DFT results

tetragonal Ta3Ti3In2 in I4mm, no. 107 was studied in PET-OMAD-S (machine-learned potential), where its maximum zone-centre phonon frequency ω_max of the modelled cell equals 241.1 1/cm and its energy relative to the composition-weighted average of Ti3In and Ta3In in their P4/mmm forms equals 73.74 meV/atom. Within DFT-HSE06, the (110) surface of Ti3MoGa2 in P4/mmm (6.8 Å film) is found to have a work function φ of 4.58 eV. Within WC, arsenic substituting for selenium (As(Se)) (next to 1 Ge and 1 Si) in tetragonal SnGe2SiSe8 in P-4, no. 81 (site fraction 1/16) is found to have a total magnetization of the cell of 1 μB and a maximum local spin moment of 0.267 μB. Within PET-MAD-S 1.6 (machine-learned potential), monoclinic Ir2BiSbSe2 in P21, no. 4 is found to have a formation energy of -0.43 eV per atom. tetragonal TaMo8 in I4/mmm, no. 139 was studied in SevenNet-0 (machine-learned potential), where its second-order elastic constant C44 equals 24.50 GPa, its maximum zone-centre phonon frequency ω_max of the modelled cell equals 198.6 1/cm, its Poisson's ratio from the Hill-averaged bulk and shear moduli equals 0.436, its longitudinal wave speed cL in a polycrystal equals 5.069 km s⁻¹, its isotropic aggregate VS equals 1.705 km s⁻¹ and its Debye temperature derived from elastic moduli equals 228.4 K. Phosphorus substituting for lead (P(Pb)) (3-fold site) in tetragonal trilead tetraoxide (site fraction 1/12) was studied in TM (remark: doubtful: it includes the strain energy of another functional's geometry), where its energy of substitution equals -0.66 eV. Within r2SCAN+rVV10, the (11-20) surface of La2PtAl in R3m (9.1 Å film) is found to have a work function φ of 3.35 eV. Within DFT-r2SCAN, Cd4Zn3SeS6 in C2 (middle pair) is found to have a pair binding energy (negative = bound) of 0.005 eV. Within DFT-HSE06, Zr substituting for Ca in Ca2RuZn3 in R-3m (1 in 8) is found to have a density of states within about 0.4 eV of the Fermi energy of 0.436 states/eV per atom. Within PET-OMAD-S (machine-learned potential), a (010)-oriented surface of monoclinic InAlPAs in Cm, no. 8 (10.2 Å thin film) is found to have an E_surf of 0.72 J/m^2. Y3Ir7B2 in C2/m was studied in MVS, where its density of states within about 0.4 eV of the Fermi energy equals 0.704 states/eV per atom. Within DFT-HSE06, a (100)-oriented surface of orthorhombic Y2ScInN4 in Pmm2, no. 25 (11.9 Å thin film) is found to have an electron affinity of 1.87 eV. Within DFT-HSE06, tetragonal Ba4Na4Se3SF4 in I4mm, no. 107 is found to have a volume of 23.9 Å³/atom. Within DFT-r2SCAN, a neutral barium vacancy (V(Ba)) (13-fold site) in rhombohedral Ba4Ag2Ga in R-3m, no. 166 (28 atoms per supercell) is found to have a density of states within about 0.4 eV of the Fermi energy of 0.809 states/eV per atom. Sc2In2GaN5 in R3m was studied in vdW-DF-C09, where its theoretical max. energy gap near EF equals 0.923 eV and its theoretical HOMO-LUMO energy gap ΔEHL equals 0.923 eV. Within r2SCAN-L, tetragonal ordered FeS0.5Te0.5 in P4mm, no. 99 is found to have a density of states within about 0.4 eV of the Fermi energy of 0.768 states/eV per atom.